Computed values

- cubic CsLiMoO4, Mg-for-Li substitution, 1 in 4: r²SCAN+rVV10 substitutional energy 0.88 eV
- SnSeO4 (space group No. 62), Bi-for-Sn substitution, 1 in 4: DFT-PBEsol (remark: doubtful) substitutional energy 0.75 eV
- ZrWC (space group P3m1), Hf substituting for Zr, 1 in 9: DFT (LDA) (remark: doubtful: it includes the strain energy of another functional's geometry) substitutional energy -0.17 eV
- Ti2CSn MAX phase (space group P63/mmc), Sb substituting for Sn, 1 in 8: MACE-MPA-0 (machine-learned potential) substitutional energy -0.06 eV
- Ga2NAs (space group R3m), S substituting for N, 1 in 7: DFT-PBE (remark: doubtful: it includes the strain energy of another functional's geometry) substitutional energy -1.44 eV
- Al4Se3S (space group No. 156), Zn-for-Al substitution (site 4 of 4), 1 in 16: r²SCAN+D3(BJ)-ATM (remark: doubtful: it includes the strain energy of another functional's geometry) substitutional energy 1.20 eV
- Mg2SSe (space group No. 156), Br-for-Se substitution (site 1 of 2), 1 in 8: DFT-PBE substitutional energy 1.66 eV
- LaHg2 (space group No. 191), Ca-for-La substitution, under -3% of biaxial strain in the (0001) plane, 1 in 12: DFT-PBE substitutional energy 0.00 eV
- TaNb2N3 (space group No. 187), vanadium-for-Nb substitution, under +1.5% of biaxial strain in the (0001) plane, 1 in 8: PET-MAD-S 1.6 (machine-learned potential) substitutional energy 0.34 eV
- TaSnSe4 (space group No. 164), Bi-for-Ta substitution, 1 in 4: r²SCAN+rVV10 substitutional energy 1.47 eV
- PtCuAl3 (space group No. 156), Ag-for-Pt substitution, under +2% of biaxial strain in the (0001) plane, 1 in 9: DFT-PBEsol (remark: doubtful: it includes the strain energy of another functional's geometry) substitutional energy 2.58 eV
- Sc2AlN3 (space group P-3m1), Si substituting for Al, 1 in 4: DFT-PBE (remark: doubtful: it includes the strain energy of another functional's geometry) substitutional energy 1.70 eV
- HfTiO4 (space group No. 119), N-for-O substitution (next to 2 Hf and 1 Ti), 1 in 20: SevenNet-0 (machine-learned potential) substitutional energy 4.70 eV
- RuCoAl2 (space group No. 225), Sn-for-Al substitution, 1 in 16: DFT-PBE (remark: doubtful: it includes the strain energy of another functional's geometry) substitutional energy 1.99 eV
- Sn2GeSeTe2 (space group No. 156), S-for-Te substitution (6-fold site), 1 in 8: PET-OMAD-S (machine-learned potential) substitutional energy -0.25 eV
- Sc3In2N5 (space group No. 12), Sn-for-Sc substitution (site 1 of 2), 1 in 9: DFT (LDA) (remark: doubtful: it includes the strain energy of another functional's geometry) substitutional energy 5.88 eV
- SnGe2O6 (space group No. 5), Ta-for-Sn substitution, 1 in 4: r²SCAN+D3(BJ)-ATM substitutional energy -3.16 eV
- 6H-SiC (space group P63mc), P substituting for C (site 1 of 3), 1 in 24: DFT-PBEsol substitutional energy 2.45 eV
- GaAlAs2 (space group No. 156), Sn-for-Al substitution, under -0.8% of biaxial strain in the (0001) plane, 1 in 9: DFT (LDA) (remark: doubtful: it includes the strain energy of another functional's geometry) substitutional energy 1.70 eV
- matlockite-type PbFBr, Te-for-Br substitution, 1 in 8: MACE-MPA-0 (machine-learned potential) substitutional energy 1.92 eV
- GeSb4Te4 (space group No. 164), Bi-for-Sb substitution (6-fold site), 1 in 16: revPBE (remark: doubtful: it includes the strain energy of another functional's geometry) substitutional energy -0.26 eV
- LaPtSb (space group No. 216), Sn-for-Sb substitution, 1 in 8: DFT-PBEsol substitutional energy 0.65 eV
- LiPd2Sn (space group No. 225), Cu-for-Pd substitution, 1 in 16: BLYP (remark: doubtful: it includes the strain energy of another functional's geometry) substitutional energy 0.98 eV
- khatyrkite (Al2Cu), Pd-for-Cu substitution, 1 in 8: DFT-PBEsol substitutional energy -1.19 eV
- Mg3CTe (space group Pm-3m), Se substituting for Te, 1 in 8: vdW-DF-cx (remark: doubtful: it includes the strain energy of another functional's geometry) substitutional energy -0.67 eV
- TiNbH4 (space group No. 166), Zr-for-Ti substitution, 1 in 4: DFT-PBEsol substitutional energy -0.05 eV
- demicheleite-(Cl) (BiSCl), Sb-for-S substitution, 1 in 8: PBE+D3 (remark: doubtful: it includes the strain energy of another functional's geometry) substitutional energy 1.99 eV
- Pb2SnSe2Te (space group No. 12), Ga-for-Sn substitution, 1 in 5: PET-MAD-S 1.6 (machine-learned potential) substitutional energy 0.15 eV
- Cu3Sn (space group No. 194), Zn-for-Sn substitution, 1 in 6: PET-OMAD-S (machine-learned potential) substitutional energy -0.14 eV
- Ge3Si (space group No. 160), As-for-Ge substitution (next to 4 Ge), 1 in 21: DFT-PBEsol substitutional energy 0.53 eV
- GaAl2BP4 (space group No. 25), Ge-for-B substitution, 1 in 4: DFT (LDA) (remark: doubtful) substitutional energy -0.40 eV
- ZrTiN2 (space group No. 166), Pb-for-Ti substitution, 1 in 7: DFT-r2SCAN substitutional energy 7.88 eV